Relaxed structures from a DFT study of the reaction SiH3Cl* → SiH2Cl* + H* on Si-terminated CoSi2(111) precovered with 2.7 Me-amd per nm²

They can include metastable forms and reference structures, such as a clean host or a free molecule. Learned potentials proposed many of the starting structures, and made any amorphous part.

A slab (C16Co48H36N8Si96), relaxed in rev-vdW-DF2 with the first 72 atoms held:
204
Lattice="13.1029 0 0 -6.5515 11.3475 0 0 0 30" pbc="T T F"
Si 4.368 0 6
Si 10.919 0 6
Si 1.092 1.891 6
Si 7.643 1.891 6
Si -2.184 3.783 6
Si 4.368 3.783 6
Si 1.092 5.674 6
Si 7.643 5.674 6
Si -2.184 7.565 6
Si 4.368 7.565 6
Si -5.46 9.456 6
Si 1.092 9.456 6
Co 2.184 0 6.772
Co 8.735 0 6.772
Co -1.092 1.891 6.772
Co 5.46 1.891 6.772
Co 2.184 3.783 6.772
Co 8.735 3.783 6.772
Co -1.092 5.674 6.772
Co 5.459 5.674 6.772
Co -4.368 7.565 6.772
Co 2.184 7.565 6.772
Co -1.092 9.456 6.772
Co 5.459 9.456 6.772
Si 0 0 7.544
Si 6.551 0 7.544
Si 3.276 1.891 7.544
Si 9.827 1.891 7.544
Si 0 3.783 7.544
Si 6.551 3.783 7.544
Si -3.276 5.674 7.544
Si 3.276 5.674 7.544
Si 0 7.565 7.544
Si 6.551 7.565 7.544
Si -3.276 9.456 7.544
Si 3.276 9.456 7.544
Si 2.184 0 9.088
Si 8.735 0 9.088
Si -1.092 1.891 9.088
Si 5.46 1.891 9.088
Si 2.184 3.783 9.088
Si 8.735 3.783 9.088
Si -1.092 5.674 9.088
Si 5.459 5.674 9.088
Si -4.368 7.565 9.088
Si 2.184 7.565 9.088
Si -1.092 9.456 9.088
Si 5.459 9.456 9.088
Co 0 0 9.861
Co 6.551 0 9.861
Co 3.276 1.891 9.861
Co 9.827 1.891 9.861
Co 0 3.783 9.861
Co 6.551 3.783 9.861
Co -3.276 5.674 9.861
Co 3.276 5.674 9.861
Co 0 7.565 9.861
Co 6.551 7.565 9.861
Co -3.276 9.456 9.861
Co 3.276 9.456 9.861
Si 4.368 0 10.633
Si 10.919 0 10.633
Si 1.092 1.891 10.633
Si 7.643 1.891 10.633
Si -2.184 3.783 10.633
Si 4.368 3.783 10.633
Si 1.092 5.674 10.633
Si 7.643 5.674 10.633
Si -2.184 7.565 10.633
Si 4.368 7.565 10.633
Si -5.46 9.456 10.633
Si 1.092 9.456 10.633
Si 6.549 0.011 12.169
Si 3.297 1.913 12.171
Si 9.819 1.927 12.183
Si -0.013 3.789 12.173
Si 6.537 3.794 12.171
Si 3.274 5.659 12.185
Si 9.807 5.674 12.184
Si -0.01 7.541 12.162
Si 6.557 7.543 12.181
Si 3.299 9.42 12.171
Si -3.241 9.462 12.181
Si 6.554 11.334 12.168
Co 10.919 0.005 12.923
Co 1.089 1.882 12.9
Co -5.439 9.445 12.905
Co 1.087 9.431 12.883
Co 4.392 0.038 12.975
Co 7.606 1.917 12.958
Co -2.173 3.824 12.988
Co 4.4 3.788 13.036
Co 1.067 5.668 12.973
Co 7.621 5.654 12.975
Co -2.176 7.538 12.966
Co 4.394 7.529 12.99
Si 2.187 0.004 13.649
Si 2.177 3.766 13.615
Si -1.086 9.45 13.642
Si 2.185 11.337 13.566
Si 12.005 1.892 13.675
Si 8.742 3.775 13.747
Si -4.363 7.561 13.691
Si 2.19 7.558 13.662
Si 5.475 9.455 13.66
Si 5.449 1.905 13.833
Si -1.085 5.693 13.83
Si 5.462 5.669 13.837
Si 1.056 1.877 15.187
Si 7.619 1.878 15.249
Si -5.427 9.449 15.187
Si 1.09 9.434 15.164
Si 4.367 11.339 15.239
Si 4.341 0.059 15.285
Si -2.142 3.83 15.29
Si 1.058 5.747 15.299
Si 7.634 5.67 15.26
Si 4.416 7.53 15.328
Si -2.15 7.564 15.287
Si 4.371 3.8 15.369
Co 2.135 11.338 15.805
Co 2.154 0.004 15.931
Co 2.14 3.814 15.851
Co 2.229 7.624 15.938
Co -1.115 9.492 15.908
Co 5.485 9.452 15.936
Co 11.972 1.9 15.985
Co -4.338 7.537 16
Co 8.803 3.683 16.102
Co 5.418 1.922 16.371
Co -1.06 5.749 16.372
Co 5.513 5.658 16.354
Si 0.043 11.28 16.514
Si 0.046 3.703 16.59
Si 6.684 3.759 16.597
Si 9.743 5.648 16.618
Si -3.305 9.48 16.633
Si 6.546 11.345 16.607
Si 3.137 1.93 16.664
Si 3.228 5.68 16.674
Si 0.084 7.709 16.708
Si 6.629 7.695 16.656
Si 3.276 9.588 16.676
Si 9.84 1.663 16.827
N 5.393 1.762 18.392
H 7.467 1.941 18.425
H -1.915 3.879 18.42
N 5.581 5.561 18.389
N -1.217 5.838 18.378
H 7.672 5.782 18.435
N 3.098 1.838 18.487
H 1.208 5.402 18.522
N 3.282 5.457 18.493
N -0.156 7.865 18.514
N 3.584 9.981 18.493
H 1.03 2.084 18.588
H 3.609 7.907 18.58
H 0.988 9.599 18.594
N 9.913 1.018 18.652
C 4.282 1.67 19.106
C 6.657 1.692 19.117
H 9.281 2.951 19.098
C -1.78 4.717 19.112
C 4.478 5.438 19.114
C 6.836 5.66 19.134
C -0.856 6.886 19.109
C 1.845 1.681 19.209
C 2.037 5.396 19.24
C 3.916 8.748 19.218
C 3.633 11.147 19.163
C 0.325 9.02 19.252
H 1.617 0.619 19.41
H 5.002 8.659 19.395
H 6.862 0.679 19.515
C 9.735 2.101 19.627
H -2.766 4.954 19.554
H -0.504 9.685 19.557
H 7.036 4.756 19.738
H 1.952 4.467 19.828
H 6.837 6.537 19.809
H -1.104 4.381 19.923
H 1.918 6.264 19.913
H 6.693 2.414 19.953
H 10.691 2.438 20.059
H 0.901 8.721 20.145
H 1.853 2.237 20.161
H 3.371 8.668 20.172
H 9.063 1.804 20.448
C 4.28 1.359 20.582
C 4.55 5.322 20.615
C -1.188 6.97 20.575
C 4.064 11.072 20.615
H 4.852 10.319 20.737
H 3.527 0.586 20.797
H -2.225 6.652 20.751
H 5.251 0.996 20.929
H 5.26 4.535 20.909
H 11.011 0.679 20.971
H -1.071 7.989 20.956
H 3.576 5.095 21.059
H 4.918 6.261 21.058
H 4.013 2.247 21.178
H -0.539 6.304 21.17
H 3.228 10.785 21.275
